{"compound": "trigonal Ca2MgO3 (11-20)", "space_group": "P-3m1", "system": "thickness t = 8.1 Å", "method": "r²SCAN", "surface energy σ [J m-2]": 1.66}
{"compound": "MgZr3", "space_group": "Pmmn", "system": "(100) surface, 10.3 Å film", "method": "WC", "remark": "doubtful: it includes the strain energy of another functional's geometry", "surface energy σ [J m-2]": 1.51}
{"compound": "trigonal RhPt2Ga2 (10-10)", "space_group": "P-3m1", "system": "thickness t = 10.7 Å", "method": "PET-OMat-S (machine-learned potential)", "surface energy σ [J m-2]": 1.78}
{"compound": "trigonal Y3ScC2Se2 (11-20)", "space_group": "P3m1", "system": "thickness t = 7.3 Å", "method": "LDA", "remark": "doubtful: it includes the strain energy of another functional's geometry", "surface energy σ [J m-2]": 1.49}
{"compound": "cubic TiCrMnAl (110)", "space_group": "F-43m", "system": "thickness t = 6.3 Å", "method": "LDA", "remark": "doubtful: it includes the strain energy of another functional's geometry", "surface energy σ [J m-2]": 2.73}
{"compound": "Cu3GeO4", "space_group": "Pmn21", "system": "(110) surface, 8.3 Å film", "method": "HSE12", "remark": "doubtful: it includes the strain energy of another functional's geometry", "surface energy σ [J m-2]": 0.64}
{"compound": "monoclinic Au2Ag3Zn6 (001)", "space_group": "C2/m", "system": "thickness t = 10.0 Å", "method": "PET-OMat-S (machine-learned potential)", "surface energy σ [J m-2]": 0.68}
{"compound": "monoclinic Pd5Se (010)", "space_group": "C2/m", "system": "thickness t = 4.3 Å", "method": "r²SCAN", "surface energy σ [J m-2]": 1.07}
{"compound": "cubic Y2Ni6B (111)", "space_group": "Fm-3m", "system": "thickness t = 17.8 Å", "method": "r2SCAN+rVV10", "surface energy σ [J m-2]": 1.63}
{"compound": "orthorhombic CaPtZn3 (110)", "space_group": "Cmcm", "system": "thickness t = 15.4 Å", "method": "PET-OMAD-S (machine-learned potential)", "surface energy σ [J m-2]": 0.95}
{"compound": "rhombohedral CoAgCu5 (11-20)", "space_group": "R3m", "system": "thickness t = 5.2 Å", "method": "r²SCAN", "surface energy σ [J m-2]": 1.58}
{"compound": "cubic MnCu2Ga (110)", "space_group": "Fm-3m", "system": "thickness t = 6.2 Å", "method": "PBEsol", "surface energy σ [J m-2]": 1.57}
{"compound": "tetragonal MnNi3 (100)", "space_group": "I4/mmm", "system": "thickness t = 3.5 Å", "method": "r²SCAN", "surface energy σ [J m-2]": 2.32}
{"compound": "monoclinic Y4N2STe2 (110)", "space_group": "C2/m", "system": "thickness t = 11.1 Å", "method": "HSE06", "surface energy σ [J m-2]": 0.72}
{"compound": "orthorhombic Nb2Co3Ag (010)", "space_group": "Ama2", "system": "thickness t = 12.4 Å", "method": "PBEsol", "surface energy σ [J m-2]": 2.35}
{"compound": "CoPt2", "space_group": "I4/mmm", "system": "(110) surface, 5.7 Å film", "method": "MEAM (force field)", "surface energy σ [J m-2]": 2.32}
{"compound": "tetragonal ThPt2B2C (100)", "space_group": "I4/mmm", "system": "thickness t = 5.7 Å", "method": "PBEsol", "surface energy σ [J m-2]": 2.26}
{"compound": "tetragonal ScNbGe (001)", "space_group": "P4/nmm", "system": "thickness t = 22.1 Å", "method": "SCAN+rVV10", "remark": "doubtful: it includes the strain energy of another functional's geometry", "surface energy σ [J m-2]": 1.27}
{"compound": "SrAuAs", "space_group": "I41md", "system": "(110) surface, 6.2 Å film", "method": "HSE06", "remark": "doubtful: it includes the strain energy of another functional's geometry", "surface energy σ [J m-2]": 0.57}
{"compound": "rhombohedral Mg2Sc2Ag3 (10-11)", "space_group": "R-3m", "system": "thickness t = 8.1 Å", "method": "r2SCAN+SOC", "surface energy σ [J m-2]": 1.14}
{"compound": "cubic MgAuSb (110)", "space_group": "F-43m", "system": "thickness t = 13.7 Å", "method": "LDA", "remark": "doubtful: it includes the strain energy of another functional's geometry", "surface energy σ [J m-2]": 0.80}
{"compound": "tetragonal CaCu8As4 (101)", "space_group": "I4/m", "system": "thickness t = 10.7 Å", "method": "LDA", "remark": "doubtful: it includes the strain energy of another functional's geometry", "surface energy σ [J m-2]": 1.43}
{"compound": "Ta2WCu", "space_group": "P4/mmm", "system": "(110) surface, 9.2 Å film", "method": "EAM (force field)", "surface energy σ [J m-2]": 2.15}
{"compound": "tetragonal ScAuAg (110)", "space_group": "I4mm", "system": "thickness t = 9.9 Å", "method": "r²SCAN", "surface energy σ [J m-2]": 1.22}